When a substitutional Bi atom (Bi_Ge) in Ge (q = +1, without phonon-carrier scattering) is calculated with PBEsol (partly with r2SCAN force constants) + T-matrix and Boltzmann transport (remark: the same calculation in r2SCAN missed its lab check on dopants that give free carriers; the host's gap nearly or wholly closes in this functional), the lattice thermal conductivity κL (300 K, 1e17 defects/cm³) is 49.8 W/(m·K), the lattice thermal conductivity κL (300 K, 1e18 defects/cm³) is 49.1 W/(m·K), the kL (300 K, defect conc. 1e19 cm⁻³) is 44.7 W/(m·K), the lattice thermal conductivity at 300 K for a defect concentration of 1 × 10²⁰ cm⁻³ is 31.1 W/(m·K) and the κL at 300 K with 1 × 10²¹ defects/cm³ is 13.6 W/(m·K).

When C-site F (F_C) in 4H-CSi (P63mc) (4H structure, off-center F_C(h) with charge -1, phonon scattering by carriers excluded, direction-averaged) is calculated with PBEsol (partly with r2SCAN force constants) + T-matrix and Boltzmann transport (remark: the same calculation in r2SCAN missed its lab check on dopants that give free carriers; the defect's scattering is probably a little low; rough, as it's largely extrapolated to long waves; from a small supercell, whose images affect the defect strongly), the κL at 300 K with 1 × 10²¹ defects/cm³ is 55.7 W/(m·K).

We ran HSE06 (partly with r2SCAN force constants) + T-matrix and Boltzmann transport on Al-site Sn (Sn_Al) in AlN (charge state -1, free-carrier scattering neglected, directionally averaged) (remark: the same calculation in r2SCAN missed its lab check on dopants that give free carriers; the defect's scattering is probably a little low; rough, as it's largely extrapolated to long waves) and found that its κL at 300 K with 1 × 10²¹ defects/cm³ is 24.6 W/(m·K).

We ran r2SCAN + T-matrix and Boltzmann transport on Fe on Al's site in zinc-blende AlAs (F-43m) (neutral, 5 unpaired electrons, 1e20 defects/cm³) (remark: this method missed its lab check; leaves out scattering by the defect's spin or reorientation) and found that its κph at 300 K for a 20 nm phonon-boundary scattering length is 7.98 W/(m·K), its κph at 300 K for a 100 nm phonon-boundary scattering length is 18.7 W/(m·K) and its κph at 300 K for a 1000 nm phonon-boundary scattering length is 37.1 W/(m·K).

We ran r2SCAN + T-matrix and Boltzmann transport on Ga-site Zn (Zn_Ga) in GaSb (q = -1, without phonon-carrier scattering) (remark: this method missed its lab check on dopants that give free carriers; the defect's scattering is probably a little low) and found that its lattice thermal conductivity κL (300 K, 1e17 defects/cm³) is 36.2 W/(m·K), its lattice thermal conductivity κL (300 K, 1e18 defects/cm³) is 36.2 W/(m·K), its kL (300 K, defect conc. 1e19 cm⁻³) is 35.9 W/(m·K), its lattice thermal conductivity at 300 K for a defect concentration of 1 × 10²⁰ cm⁻³ is 33.1 W/(m·K) and its κL at 300 K with 1 × 10²¹ defects/cm³ is 22.2 W/(m·K).

When Si-site In (In_Si) in beta-N4Si3 (q = -1, n_def = 1 × 10²⁰ cm⁻³, no scattering by free carriers) is calculated with r2SCAN + T-matrix and Boltzmann transport (remark: this method missed its lab check on dopants that give free carriers; the defect's scattering is probably a little low; may not be converged in the phonon mesh; this method makes the pure crystal's conductivity far too high), the phonon thermal conductivity normal to the c-axis at 300 K is 49.8 W/(m·K) and the κL ∥ c at 300 K is 89.4 W/(m·K).

We ran HSE06 (partly with r2SCAN force constants) + T-matrix and Boltzmann transport on O-site P (P_O) in bromellite (BeO) (charge state -1, free-carrier scattering neglected, directionally averaged) (remark: the same calculation in r2SCAN missed its lab check on dopants that give free carriers; the defect's scattering is probably a little low; the change in the bonds probably reaches beyond the atoms calculated) and found that its lattice thermal conductivity κL (300 K, 1e17 defects/cm³) is 382 W/(m·K), its lattice thermal conductivity κL (300 K, 1e18 defects/cm³) is 376 W/(m·K), its kL (300 K, defect conc. 1e19 cm⁻³) is 332 W/(m·K), its lattice thermal conductivity at 300 K for a defect concentration of 1 × 10²⁰ cm⁻³ is 184 W/(m·K) and its κL at 300 K with 1 × 10²¹ defects/cm³ is 66.9 W/(m·K).

We ran r2SCAN + T-matrix and Boltzmann transport on Cu at an interstitial site (Cu_i) in zinc-blende BN (q = +1, n_def = 1 × 10²⁰ cm⁻³, no scattering by free carriers) (remark: this method missed its lab check on dopants that give free carriers; the defect's scattering is probably a little low; may not be converged in the phonon mesh) and found that its κph at 300 K for a 20 nm phonon-boundary scattering length is 50.8 W/(m·K), its κph at 300 K for a 100 nm phonon-boundary scattering length is 110 W/(m·K) and its κph at 300 K for a 1000 nm phonon-boundary scattering length is 169 W/(m·K).

When Mg-site Cu (Cu_Mg) in MgO (q = -1, n_def = 1 × 10²⁰ cm⁻³, no scattering by free carriers) is calculated with r2SCAN + T-matrix and Boltzmann transport (remark: this method missed its lab check on dopants that give free carriers), the κ_lat at 300 K with the defects modeled as pure mass disorder is 46.0 W/(m·K).

When In-site Sb (Sb_In) in InP (uncharged) is calculated with PBEsol (partly with r2SCAN force constants) + T-matrix and Boltzmann transport (remark: the same calculation in r2SCAN missed its lab check; from a small supercell, whose images affect the defect strongly; the force constants are rough), the lattice thermal conductivity κL (300 K, 1e17 defects/cm³) is 50.0 W/(m·K), the lattice thermal conductivity κL (300 K, 1e18 defects/cm³) is 43.8 W/(m·K), the kL (300 K, defect conc. 1e19 cm⁻³) is 29.8 W/(m·K), the lattice thermal conductivity at 300 K for a defect concentration of 1 × 10²⁰ cm⁻³ is 15.3 W/(m·K) and the κL at 300 K with 1 × 10²¹ defects/cm³ is 5.67 W/(m·K).

When a vacancy on O's site in monoclinic HfO2 (P21/c) (fourfold O site, charge +2, no free-carrier scattering, averaged over directions) is calculated with HSE06 (partly with r2SCAN force constants) + T-matrix and Boltzmann transport (remark: the same calculation in r2SCAN missed its lab check on dopants that give free carriers; the defect's scattering is probably a little low; the host's anharmonic force constants fit less well than usual; a lower structure may have been missed; this charge state may not be the stable one), the lattice thermal conductivity κL (300 K, 1e17 defects/cm³) is 13.1 W/(m·K), the lattice thermal conductivity κL (300 K, 1e18 defects/cm³) is 13.0 W/(m·K), the kL (300 K, defect conc. 1e19 cm⁻³) is 12.6 W/(m·K), the lattice thermal conductivity at 300 K for a defect concentration of 1 × 10²⁰ cm⁻³ is 10.1 W/(m·K) and the κL at 300 K with 1 × 10²¹ defects/cm³ is 5.21 W/(m·K).

We ran HSE06 (partly with r2SCAN force constants) + T-matrix and Boltzmann transport on Zn-site Si (Si_Zn) in OZn (charge state +2, free-carrier scattering neglected, directionally averaged) (remark: the same calculation in r2SCAN missed its lab check on dopants that give free carriers; the defect's scattering is probably a little low) and found that its lattice thermal conductivity κL (300 K, 1e17 defects/cm³) is 54.1 W/(m·K), its lattice thermal conductivity κL (300 K, 1e18 defects/cm³) is 53.8 W/(m·K), its kL (300 K, defect conc. 1e19 cm⁻³) is 51.2 W/(m·K), its lattice thermal conductivity at 300 K for a defect concentration of 1 × 10²⁰ cm⁻³ is 38.0 W/(m·K) and its κL at 300 K with 1 × 10²¹ defects/cm³ is 17.6 W/(m·K).

We ran PBEsol (partly with r2SCAN force constants) + T-matrix and Boltzmann transport on Mn on C's site in cubic diamond (C) (charge +1, 2 unpaired electrons, no free-carrier scattering) (remark: the same calculation in r2SCAN missed its lab check on dopants that give free carriers; leaves out scattering by the defect's spin or reorientation; from a small supercell, whose images affect the defect strongly) and found that its lattice thermal conductivity κL (300 K, 1e17 defects/cm³) is 2290 W/(m·K), its lattice thermal conductivity κL (300 K, 1e18 defects/cm³) is 2150 W/(m·K), its kL (300 K, defect conc. 1e19 cm⁻³) is 1520 W/(m·K) and its lattice thermal conductivity at 300 K for a defect concentration of 1 × 10²⁰ cm⁻³ is 570 W/(m·K).

We ran r2SCAN + T-matrix and Boltzmann transport on Al-site Be (Be_Al) in alpha-Al2O3 (R-3c) (orientationally averaged, 1×10²⁰ cm⁻³ defects in the +3 charge state, Be displaced from the lattice site on relaxation, without phonon–carrier scattering) (remark: this method missed its lab check on dopants that give free carriers; the defect's scattering is probably a little low) and found that its lattice thermal conductivity κL at 300 K including only the force-constant perturbation of the defect is 28.5 W/(m·K).

We ran HSE06 (partly with r2SCAN force constants) + T-matrix and Boltzmann transport on Al at an interstitial site (Al_i) in AsGa (q = +1, without phonon-carrier scattering) (remark: the same calculation in r2SCAN missed its lab check on dopants that give free carriers; the defect's scattering is probably a little low) and found that its lattice thermal conductivity κL (300 K, 1e17 defects/cm³) is 46.1 W/(m·K), its lattice thermal conductivity κL (300 K, 1e18 defects/cm³) is 45.4 W/(m·K), its kL (300 K, defect conc. 1e19 cm⁻³) is 40.4 W/(m·K), its lattice thermal conductivity at 300 K for a defect concentration of 1 × 10²⁰ cm⁻³ is 24.9 W/(m·K) and its κL at 300 K with 1 × 10²¹ defects/cm³ is 10.9 W/(m·K).

When Ge-site Zr (Zr_Ge) in zinc-blende Ge0.5Si0.5 (F-43m) (ordered approximant, 1e20 defects/cc, charge state 0, Zr in its relaxed off-site position) is calculated with r2SCAN + T-matrix and Boltzmann transport (remark: this method missed its lab check; the real, disordered material conducts heat much less well), the κph at 300 K for a 20 nm phonon-boundary scattering length is 7.17 W/(m·K), the κph at 300 K for a 100 nm phonon-boundary scattering length is 13.7 W/(m·K) and the κph at 300 K for a 1000 nm phonon-boundary scattering length is 23.8 W/(m·K).

When As-site Sn (Sn_As) in cubic AsB (F-43m) (q = -1, without phonon-carrier scattering) is calculated with HSE06 (partly with r2SCAN force constants) + T-matrix and Boltzmann transport (remark: the same calculation in r2SCAN missed its lab check on dopants that give free carriers), the lattice thermal conductivity κL (300 K, 1e17 defects/cm³) is 1600 W/(m·K), the lattice thermal conductivity κL (300 K, 1e18 defects/cm³) is 1390 W/(m·K), the kL (300 K, defect conc. 1e19 cm⁻³) is 698 W/(m·K), the lattice thermal conductivity at 300 K for a defect concentration of 1 × 10²⁰ cm⁻³ is 203 W/(m·K) and the κL at 300 K with 1 × 10²¹ defects/cm³ is 76.5 W/(m·K).

When Al-site As (As_Al) in zinc-blende AlP (q = +2, without phonon-carrier scattering) is calculated with r2SCAN + T-matrix and Boltzmann transport (remark: this method missed its lab check on dopants that give free carriers; the defect's scattering is probably a little low), the lattice thermal conductivity κL (300 K, 1e17 defects/cm³) is 106 W/(m·K), the lattice thermal conductivity κL (300 K, 1e18 defects/cm³) is 105 W/(m·K), the kL (300 K, defect conc. 1e19 cm⁻³) is 95.6 W/(m·K), the lattice thermal conductivity at 300 K for a defect concentration of 1 × 10²⁰ cm⁻³ is 58.6 W/(m·K) and the κL at 300 K with 1 × 10²¹ defects/cm³ is 21.7 W/(m·K).

We ran r2SCAN + T-matrix and Boltzmann transport on H at an interstitial site (H_i) in Si (q = +1, n_def = 1 × 10²⁰ cm⁻³, no scattering by free carriers) (remark: this method missed its lab check on dopants that give free carriers; rough, as an atom is too loosely held to be harmonic) and found that its κ_lat at 300 K with defect-induced IFC changes alone (defect mass set to zero) is 129 W/(m·K).

When In-site Ca (Ca_In) in bixbyite In2O3 (In site with C2 symmetry, charge state -1, free-carrier scattering neglected) is calculated with r2SCAN + T-matrix and Boltzmann transport (remark: this method missed its lab check on dopants that give free carriers; the defect's scattering is probably a little low), the lattice thermal conductivity κL (300 K, 1e17 defects/cm³) is 13.4 W/(m·K), the lattice thermal conductivity κL (300 K, 1e18 defects/cm³) is 13.4 W/(m·K), the kL (300 K, defect conc. 1e19 cm⁻³) is 13.4 W/(m·K), the lattice thermal conductivity at 300 K for a defect concentration of 1 × 10²⁰ cm⁻³ is 12.8 W/(m·K) and the κL at 300 K with 1 × 10²¹ defects/cm³ is 10.1 W/(m·K).

When Ga-site Co (Co_Ga) in beta-Ga2O3 (C2/m) (neutral defects on octahedrally coordinated Ga sites at 1×10²⁰ cm⁻³, orientation-averaged) is calculated with r2SCAN + T-matrix and Boltzmann transport (remark: this method missed its lab check), the κph at 300 K for a 20 nm phonon-boundary scattering length is 5.89 W/(m·K), the κph at 300 K for a 100 nm phonon-boundary scattering length is 9.73 W/(m·K) and the κph at 300 K for a 1000 nm phonon-boundary scattering length is 14.8 W/(m·K).

We ran PBEsol (partly with r2SCAN force constants) + T-matrix and Boltzmann transport on In-site Na (Na_In) in GaInO4Zn (R3m) (ordered cell, q = -2, no phonon-electron scattering, n_def = 1e20 cm⁻³, isotropic average) (remark: the same calculation in r2SCAN missed its lab check on dopants that give free carriers; the change in the bonds probably reaches beyond the atoms calculated; the real, disordered material conducts heat much less well) and found that its κ_lat at 300 K with the defects modeled as pure mass disorder is 21.6 W/(m·K).